| formula | symmetry | theory | formation enthalpy [eV/atom] |
|---|---|---|---|
| MgPdGa | P-62m | SevenNet-0 (machine-learned potential) | -0.62 |